Crystal  Space group  System  Theory  Remark  Result
cubic K2TeCl6  -  -  WC  -  calculated smallest direct gap 2.628 eV
zirconium titanium molybdenum sulfide (Zr2TiMoS8)  P2/m  -  rev-vdW-DF2  -  density of states within about 0.4 eV of the Fermi level 0.404 states/eV per atom
RuWTi2O8  Cm  -  r²SCAN  -  volume 12.1 Å³/atom
ordered W0.5Mo0.5S1.5Se0.5  P3m1  -  DFT-LDA  doubtful: it includes the strain energy of another functional's geometry  formation energy -0.97 eV/atom
TaVCSn  Pmm2  lattice parameters set to GeVCSn values  GGA-PBE  -  mean distance to the nearest neighbour 2.134 Å; mean distance from the Ta site to its 2 nearest neighbours 2.576 Å
ordered Ba0.5Sr0.5MnO3  P-6m2  spin-restricted  HSE  doubtful: it includes the strain energy of another functional's geometry  energy relative to the ferromagnetic start 2772 meV per Mn atom
ordered Cd0.75Zn0.25Se  Pm  uniaxial ε_[100] = +2.4%, ε_⊥ = 0  DFT-LDA  -  mean electron effective mass 0.05 m_e
Na2SeO3  P321  (0001)-plane biaxial strain: +2.25%  HSE06@PBE  -  calculated smallest direct gap 5.698 eV
strontium iron hafnium oxide (SrFe2HfO6)  R3  (0001)-plane biaxial strain: +3%  r²SCAN  -  volume 12.2 Å³/atom
D022 NbAl3  I4/mmm  shear strain of +1.5% between the [110] and [001] directions  r²SCAN  -  density of states within about 0.2 eV of the Fermi level 0.114 states/eV per atom; energy relative to the unstrained cell 1.280 meV/atom; shear stress 1.737 GPa
ordered Ge0.25Si0.75  P2_1/m  -  GGA-PBEsol  -  volume 20.6 Å³/atom
Ga2InB3N6  P3m1  -  HSE  -  calculated smallest direct gap 1.525 eV
LaAl2  Fd-3m  on the lattice of CaAl2  rSCAN  -  density of states within about 0.2 eV of the Fermi level 0.552 states/eV per atom
Mn-Co-Tl-Ga compound Mn2Co4TlGa  R-3m  -  WC  -  net magnetic moment 1.09 μB/atom
HfSSe  -  sheet, on the lattice of MoSSe  MACE-MPA-0 (machine-learned potential)  without LO-TO splitting  highest zone-center phonon frequency 357 cm-1
Pt-Au compound PtAu  R-3m  -  PET-MAD-S 1.6 (machine-learned potential)  -  shear modulus (Hill average) 35.06 GPa; Young's modulus (Hill average) 98.86 GPa; energy relative to the P-6m2 structure -36.17 meV/atom; Poisson's ratio (Hill average) 0.410; longitudinal speed of sound in a polycrystal 3.391 km/s; transverse speed of sound in a polycrystal 1.326 km/s
gallium aluminum nitride (Ga2AlN3)  P6_3mc  -  GGA-PBE  -  lowest optical phonon at the zone centre (negative if imaginary) 79.25 cm⁻¹
OsSnS  Pmn21  -  GW (G₀W₀@PBE)  -  calculated band gap 0.80 eV
VMoSi4  Cmmm  -  RPBE  -  density of states within about 0.2 eV of the Fermi level 0.359 states/eV per atom
cobalt boride (CoB)  Pnma  ε_[100] = -3.6%, uniaxial  GGA-PBEsol  -  energy relative to the unstrained cell 10.45 meV/atom; uniaxial stress, positive in tension -12.27 GPa
Pd-Ni compound PdNi2  P-3m1  -  EAM (force field)  -  bulk modulus 144 GPa
ordered Hf0.25Zr0.75O2  P-4m2  ε_[110] = +1.6%, uniaxial  r²SCAN  -  lattice constant a 3.614 Å; lattice constant c 10.41 Å; density 7.089 g/cm³; mean distance to the nearest neighbour 2.076 Å; shortest distance from Zr to its first shell of neighbours 2.079 Å; longest distance from Zr to its first shell of neighbours 2.079 Å
bismuth ruthenium iron oxide (Bi2RuFeO6)  P4/mmm  -  GGA-PBEsol  -  lattice constant a 5.554 Å; lattice constant c 3.839 Å; density 9.407 g/cm³; mean distance to the nearest neighbour 2.102 Å
3C-SiC  F-43m  -  GGA-PBEsol  doubtful: it includes the strain energy of another functional's geometry  energy relative to the Cm structure -608.6 meV/atom
lanthanum yttrium tantalum oxide (La2YTaO7)  Cmmm  at 7.5 gigapascals  PET-OMat-S (machine-learned potential)  -  volume 14.2 Å³/atom
Na2HgGeO4  Pmm2  at 3 gigapascals  GGA-PBEsol  -  longest distance from Na to its first shell of neighbours 2.364 Å; change in volume -2.668 %
tin carbide (SnC)  P6_3mc  (0001)-plane biaxial strain: +1%  GLLB-SC  -  mean electron effective mass 0.08 m_e
Mg-Bi compound Mg3Bi  Pm-3m  -  r²SCAN  doubtful  mean Fermi velocity 10.32 10⁵ m/s; shear modulus (Hill average) 9.88 GPa; Young's modulus (Hill average) 27.55 GPa; elastic constant C44 11.25 GPa; Poisson's ratio (Hill average) 0.395; longitudinal speed of sound in a polycrystal 3.403 km/s
ordered Mg0.5Zn0.5Al2S4  F-43m  -  GGA-PBEsol  doubtful  hole mass (harmonic mean over directions) 0.695 m_e
Mo3O  P-31c  at 3 GPa  GGA-PBEsol  -  density of states within about 0.4 eV of the Fermi level 0.796 states/eV per atom
Ca-Zr-Ga-Pb compound CaZrGa2Pb2  Amm2  -  GGA-PBE  -  volume 25.5 Å³/atom
CsBa2AsCl2  P-6m2  +2.25% uniaxial strain along [11-20]  GGA-PBE  -  lattice constant c 12.60 Å; density 3.825 g/cm³; mean distance to the nearest neighbour 3.376 Å; shortest distance from Cs to its first shell of neighbours 3.511 Å; longest distance from Cs to its first shell of neighbours 3.514 Å; mean transverse strain -0.636 %